First-principles data

crystal; symmetry; system; method; computed lowest direct bandgap [eV]; expt.
HgCuSBr; Pmma; +3% biaxial strain parallel to (100); DFT (PBE); 0.590; -
Sn2Ge2SeSTe2; Pm; -; rev-vdW-DF2; 0.527; -
rock-salt ZnO; Fm-3m; -; DFT (r2SCAN); 2.496; ZnO (P63mc): band gap = 3.37 eV (300 K)
GeSi5N8; Pm; +1.5% biaxial strain in the (001) plane; HSE06@PBE; 5.601; -